At the PET-OMat-S (machine-learned potential) level, the (001) facet of monoclinic RbFeS₂ [C2/c, monoclinic] (4.8 Å thick layer) shows a surface energy of 0.38 J/m². According to PBEsol, the (112̄0) facet of rhombohedral ordered PbS₀.₅Se₀.₅ [R3̄m, rhombohedral] (8.5 Å thick layer) has a mean distance to the nearest neighbour of 2.758 Å, a distance between the film's outermost nuclei of 6.298 Å and a shortest distance between two atoms of 2.723 Å. According to PET-OMat-S (machine-learned potential), CaNi2Si2 [I4/mmm] has a volume of 15.3 Å³ per atom. At the SevenNet-l3i5+D3(BJ) (machine-learned potential) level, a sheet of WSSe [Cm] (2 layers) shows a cleavage energy of 0.60 J/m². At the PBE level, the neutral Vac_Sn defect in A15 Zr₃Sn (in the zirconium-rich limit, using a cell of 32 atoms) (remark: doubtful: it includes the strain energy of another functional's geometry) shows a defect formation energy of 2.47 eV. According to r²SCAN, tetragonal SrPbZrTiO₆ [I4̄, tetragonal] has an energy of formation of -3.06 eV per atom. According to LDA, the (001) facet of monoclinic Co₃Se₄ (10.6 Å thick layer) has a net moment of 0.00 μB per atom. At the PBE level, the (100) facet of orthorhombic SrI₂ [Pnma, orthorhombic] (12.6 Å thick layer) shows an ionization potential of 6.32 eV. According to PET-OMAD-S (machine-learned potential), the (112̄0) facet of trigonal SnGe₂SSe₂ [P3m1, trigonal] (4.0 Å thick layer) has a surface energy of 0.25 J/m². According to MACE-MPA-0 (machine-learned potential), rhombohedral TiIrO₃ [R3c, rhombohedral] has a shear modulus (Hill average) of 61.62 GPa, a Young's modulus (Hill average) of 171.5 GPa, an elastic constant C11 of 341.2 GPa, an elastic constant C12 of 188.2 GPa, an elastic constant C13 of 239.4 GPa and an elastic constant C33 of 395.5 GPa. According to PET-OMat-S (machine-learned potential), the neutral Agᵢ defect in orthorhombic Ag₃Sb [Pmmn, orthorhombic] (in the silver-rich limit, using a cell of 32 atoms) has a defect formation energy of 1.84 eV. According to r2SCAN+rVV10, the Ag_Co defect in monoclinic H₂CoO₂ [C2/m, monoclinic] (1 out of 6) has a substitution energy of 2.30 eV. According to PBE, a neutral Ti vacancy in HfTiSi2 [Pmc21] (32-atom cell, from the pure elements) (remark: doubtful: it includes the strain energy of another functional's geometry) has a defect formation energy of 3.39 eV. At the PBEsol level, the (001) facet of orthorhombic VW₂Si₆ [Immm, orthorhombic] (19.0 Å thick layer) shows a density of states within about 0.2 eV of the Fermi level of 0.446 states/eV per atom. At the RPBE level, the (100) facet of orthorhombic PtNiSi₂ [Pmn2₁, orthorhombic] (3.5 Å thick layer) (remark: doubtful: it includes the strain energy of another functional's geometry) shows a surface energy of 1.39 J/m². At the PBE level, As substituting for O (site 1 of 2) in BaZrO3 [I4/mcm] (1 in 18) (remark: doubtful) shows a net spin moment of the cell of 0.112 μB and a largest spin moment on one atom of 0.039 μB. At the PBEsol level, the (112̄0) facet of rhombohedral ordered In₀.₂Ga₀.₄Al₀.₄As [R3m, rhombohedral] (6.1 Å thick layer) shows a surface energy of 0.72 J/m². According to PBEsol, the neutral P_B defect in tetragonal AlBP₂ [P4̄m2, tetragonal] (periodic cell with 32 atoms) has a computed gap between filled and empty levels of 0.000 eV. At the PBEsol level, the neutral Vac_Ga defect (site 1 of 2) in monoclinic ordered In₀.₄Ga₀.₄Al₀.₂P [Cm, monoclinic] (periodic cell with 30 atoms) shows a mean outward shift of the defect site's first shell of neighbours of -0.237 Å and a largest shift of a host atom of 0.696 Å. According to PBE, a (110)-oriented film of Nb (approximately 9 Å thick, with Mo on the outermost Nb sites) has a density of states within about 0.2 eV of the Fermi level of 0.949 states/eV per atom. According to RPBE, the neutral Vac_Ga defect (6-fold site) in monoclinic GaAlO₃ [Cm, monoclinic] (30-atom host supercell, chemical potentials taken from the elemental phases) (remark: doubtful: it includes the strain energy of another functional's geometry) has a defect formation energy of 8.51 eV. According to LDA, the neutral Vac_Si defect (site 2 of 2) in monoclinic ordered Ge₀.₂₅Si₀.₇₅O₂ [C2, monoclinic] (24-atom host supercell, chemical potentials taken from the elemental phases) has a defect formation energy of 15.58 eV. According to HSE06@PBE, the neutral Vac_C defect (next to 2 Ge and 1 Sn) in a sheet of ordered Sn₀.₅Ge₀.₅C (periodic cell with 32 atoms) has a computed gap between filled and empty levels of 0.957 eV. According to PBE, the (001) facet of rutile MoO₂ (7.9 Å thick layer) has a work function of 4.13 eV. In experiments on MoO2 (P21/c), the work function is 5.9 eV (photoemission spectroscopy).